First-principles data

Calculations on 119Sn Mössbauer spectroscopy of SnCu2Pd9 [P4/mmm] with r2SCAN yield a δ(Sn) relative to CaSnO3 or SnO2 of 1.53 mm/s, a quadrupole splitting ΔEQ of Sn of 0.17 mm/s, a tin electric field gradient (Vzz) of -2.00 ×10²¹ V/m² and a quadrupole asymmetry parameter for tin of 0.00.

With r2SCAN, we obtain for 119Sn Mössbauer spectroscopy of Sn2Zn3O7 [Cmc21] a δ(Sn) relative to CaSnO3 or SnO2 of 0.14 mm/s, a quadrupole splitting ΔEQ of Sn of -0.59 mm/s, a tin electric field gradient (Vzz) of 6.54 ×10²¹ V/m² and a quadrupole asymmetry parameter for tin of 0.74.

Calculations on 119Sn Mössbauer spectroscopy of SnAlEu [P63/mmc] with r2SCAN yield a δ(Sn) relative to CaSnO3 or SnO2 of 1.78 mm/s, a quadrupole splitting ΔEQ of Sn of 0.66 mm/s, a tin electric field gradient (Vzz) of -7.97 ×10²¹ V/m² and a quadrupole asymmetry parameter for tin of 0.00.

Calculations on 119Sn Mössbauer spectroscopy of SnAg4Br6 [Cm] with r2SCAN+rVV10 yield a δ(Sn) relative to CaSnO3 or SnO2 of 4.03 mm/s, a quadrupole splitting ΔEQ of Sn of -0.45 mm/s, a tin electric field gradient (Vzz) of 5.39 ×10²¹ V/m² and a quadrupole asymmetry parameter for tin of 0.25.

Calculations on 119Sn Mössbauer spectroscopy of SnRhLi4O6 [C2] with r2SCAN yield a δ(Sn) relative to CaSnO3 or SnO2 of 0.34 mm/s, a quadrupole splitting ΔEQ of Sn of -0.34 mm/s, a tin electric field gradient (Vzz) of 4.12 ×10²¹ V/m² and a quadrupole asymmetry parameter for tin of 0.08.

Calculations on 119Sn Mössbauer spectroscopy of SnAlRu2 [P4/mmm] with r2SCAN yield a δ(Sn) relative to CaSnO3 or SnO2 of 1.10 mm/s, a quadrupole splitting ΔEQ of Sn of -0.26 mm/s, a tin electric field gradient (Vzz) of 3.09 ×10²¹ V/m² and a quadrupole asymmetry parameter for tin of 0.00.

With r2SCAN, we obtain for 119Sn Mössbauer spectroscopy of SnLaCa2 [P4/mmm] a δ(Sn) relative to CaSnO3 or SnO2 of 1.76 mm/s, a quadrupole splitting ΔEQ of Sn of -0.70 mm/s, a tin electric field gradient (Vzz) of 8.42 ×10²¹ V/m² and a quadrupole asymmetry parameter for tin of 0.00.

Calculations on 119Sn Mössbauer spectroscopy of SnZn3Sr2Ge4 [P-4m2] with r2SCAN yield a δ(Sn) relative to CaSnO3 or SnO2 of 2.31 mm/s, a quadrupole splitting ΔEQ of Sn of 1.19 mm/s, a tin electric field gradient (Vzz) of -14.3 ×10²¹ V/m² and a quadrupole asymmetry parameter for tin of 0.00.

Calculations on the 119Sn Mössbauer spectrum of SrPt2InSn [P4/nmm] with r2SCAN yield a δ(Sn) relative to CaSnO3 or SnO2 of 1.65 mm/s, a quadrupole splitting ΔEQ of Sn of 0.24 mm/s, a tin electric field gradient (Vzz) of -2.88 ×10²¹ V/m² and a quadrupole asymmetry parameter for tin of 0.00.

Calculations on 119Sn Mössbauer spectroscopy of SnMoNb2 [P42/mmc] with r2SCAN yield a δ(Sn) relative to CaSnO3 or SnO2 of 1.37 mm/s, a quadrupole splitting ΔEQ of Sn of 0.27 mm/s, a tin electric field gradient (Vzz) of -3.09 ×10²¹ V/m² and a quadrupole asymmetry parameter for tin of 0.51.

Calculations on 119Sn Mössbauer spectroscopy of SnPd8P2 [C2/m] with r2SCAN yield a δ(Sn) relative to CaSnO3 or SnO2 of 1.54 mm/s, a quadrupole splitting ΔEQ of Sn of -0.62 mm/s, a tin electric field gradient (Vzz) of 7.36 ×10²¹ V/m² and a quadrupole asymmetry parameter for tin of 0.23.

With r2SCAN, we obtain for 119Sn Mössbauer spectroscopy of SnSc2YN [P4/mmm] a δ(Sn) relative to CaSnO3 or SnO2 of 1.61 mm/s, a quadrupole splitting ΔEQ of Sn of -0.50 mm/s, a tin electric field gradient (Vzz) of 6.07 ×10²¹ V/m² and a quadrupole asymmetry parameter for tin of 0.00.

With r2SCAN, we obtain for the 119Sn Mössbauer spectrum of Ba2Pd2Sn [C2/c] a δ(Sn) relative to CaSnO3 or SnO2 of 1.86 mm/s, a quadrupole splitting ΔEQ of Sn of -0.38 mm/s, a tin electric field gradient (Vzz) of 4.23 ×10²¹ V/m² and a quadrupole asymmetry parameter for tin of 0.67.

With r2SCAN, we obtain for 119Sn Mössbauer spectroscopy of SnAg6Mg8 [R-3] a δ(Sn) relative to CaSnO3 or SnO2 of 1.99 mm/s, a quadrupole splitting ΔEQ of Sn of -0.80 mm/s, a tin electric field gradient (Vzz) of 9.68 ×10²¹ V/m² and a quadrupole asymmetry parameter for tin of 0.00.

With r2SCAN, we obtain for 119Sn Mössbauer spectroscopy of SnPd14Cr [P4/mmm] a δ(Sn) relative to CaSnO3 or SnO2 of 1.40 mm/s, a quadrupole splitting ΔEQ of Sn of 0.15 mm/s, a tin electric field gradient (Vzz) of -1.86 ×10²¹ V/m² and a quadrupole asymmetry parameter for tin of 0.00.

Calculations on the 119Sn Mössbauer spectrum of Bi4SnTe7 [P-3m1] with r2SCAN+rVV10 yield a δ(Sn) relative to CaSnO3 or SnO2 of 3.52 mm/s, a quadrupole splitting ΔEQ of Sn of -0.05 mm/s, a tin electric field gradient (Vzz) of 0.56 ×10²¹ V/m² and a quadrupole asymmetry parameter for tin of 0.00.

Calculations on 119Sn Mössbauer spectroscopy of SnHg2Rb2I4 [I4/mmm] with r2SCAN+rVV10 yield a δ(Sn) relative to CaSnO3 or SnO2 of 3.51 mm/s, a quadrupole splitting ΔEQ of Sn of 1.03 mm/s, a tin electric field gradient (Vzz) of -12.4 ×10²¹ V/m² and a quadrupole asymmetry parameter for tin of 0.00.

Calculations on 119Sn Mössbauer spectroscopy of Bi5Sn2In4 [C2/m] with r2SCAN+rVV10 yield a δ(Sn) relative to CaSnO3 or SnO2 of 2.56 mm/s, a quadrupole splitting ΔEQ of Sn of 0.76 mm/s, a tin electric field gradient (Vzz) of -9.07 ×10²¹ V/m² and a quadrupole asymmetry parameter for tin of 0.28.

Calculations on the 119Sn Mössbauer spectrum of TmCuSn [P63/mmc] with r2SCAN yield a δ(Sn) relative to CaSnO3 or SnO2 of 1.62 mm/s, a quadrupole splitting ΔEQ of Sn of -0.36 mm/s, a tin electric field gradient (Vzz) of 4.34 ×10²¹ V/m² and a quadrupole asymmetry parameter for tin of 0.00.

Calculations on 119Sn Mössbauer spectroscopy of SnCuTi [I4/mmm] with r2SCAN yield a δ(Sn) relative to CaSnO3 or SnO2 of 1.72 mm/s, a quadrupole splitting ΔEQ of Sn of -0.58 mm/s, a tin electric field gradient (Vzz) of 7.00 ×10²¹ V/m² and a quadrupole asymmetry parameter for tin of 0.00.

With r2SCAN, we obtain for the 119Sn Mössbauer spectrum of La6FeSn2 [Fm-3m] a δ(Sn) relative to CaSnO3 or SnO2 of 1.78 mm/s and a quadrupole splitting ΔEQ of Sn of 0.00 mm/s.

Calculations on 119Sn Mössbauer spectroscopy of SnY4N3 [P63/mmc] with r2SCAN yield a δ(Sn) relative to CaSnO3 or SnO2 of 2.18 mm/s, a quadrupole splitting ΔEQ of Sn of 2.90 mm/s, a tin electric field gradient (Vzz) of -35.0 ×10²¹ V/m² and a quadrupole asymmetry parameter for tin of 0.00.

With r2SCAN, we obtain for 119Sn Mössbauer spectroscopy of SnRu6Zr5 [Immm] a δ(Sn) relative to CaSnO3 or SnO2 of 1.30 mm/s, a quadrupole splitting ΔEQ of Sn of -0.18 mm/s, a tin electric field gradient (Vzz) of 2.12 ×10²¹ V/m² and a quadrupole asymmetry parameter for tin of 0.27.

Calculations on 119Sn Mössbauer spectroscopy of Sn2Ru2La [I4/mmm] with r2SCAN yield a δ(Sn) relative to CaSnO3 or SnO2 of 1.66 mm/s, a quadrupole splitting ΔEQ of Sn of -1.00 mm/s, a tin electric field gradient (Vzz) of 12.0 ×10²¹ V/m² and a quadrupole asymmetry parameter for tin of 0.00.